1. cyclic adsorbate cyclo[CCCHCHCHCH] on a Mo(110) slab: rev-vdW-DF2 smallest bond length between C of the adsorbate and Mo of the surface 2.20 Å, max. C-C bond length (adsorbate) 1.45 Å
2. surface-bound CH on (001)-oriented, Mo/N-terminated beta-phase Mo2N: rev-vdW-DF2 smallest bond length between C of the adsorbate and Mo of the surface 2.21 Å, intra-adsorbate C–H bond length 1.12 Å